Computed values

- dangling bond on an N atom bonded to three Ga, near the Al2O3–GaN(0001) interface, 1.0 Å into the GaN from interface 2, the N face, (000-1), of GaN against Al2O3, total charge 0, reaction: N• + H2 → N-H + H: RPBE (remark: one path at one site in one model; no saddle lies above both ends; not checked against measurements) energy of the transition state relative to the neutral dangling bond alone and H2 in the gas 0.90 eV
- Ga3≡N• dangling bond near the SiO2/polar GaN interfaces, 1.0 Å into the GaN from interface 2, the N face, (000-1), of GaN against SiO2, total charge 0, reaction: N• + H2 → N-H + H: HISS (remark: one path at one site in one model; not checked against measurements) energy of the transition state relative to the neutral dangling bond alone and H2 in the gas 1.30 eV, reaction energy from separated reactants to separated products -0.20 eV
- an N dangling bond (backed by three Ga) near the interface of Si3N4 on the polar faces of GaN, 0.8 Å into the GaN from interface 2, the N face, (000-1), of GaN against Si3N4, total charge 0, reaction: N• + H2 → N-H + H: HSE06 (remark: one path at one site in one model; the released atom ends up bonded, not free; not checked against measurements) energy of the transition state relative to the neutral dangling bond alone and H2 in the gas 0.43 eV, reaction energy from separated reactants to separated products -0.32 eV
- three-coordinated Si dangling-bond site (all three neighbours O) near the interface of SiO2 on a Si(001) substrate, interface model 2, 2.6 Å into the amorphous SiO2 from interface 1, total charge 0, reaction: Si• + H2 → Si-H + H: HISS (remark: one path at one site in one model; the same calculation in HSE06 missed its lab check) energy of the transition state relative to the neutral dangling bond alone and H2 in the gas 0.71 eV, reaction energy from separated reactants to separated products 0.20 eV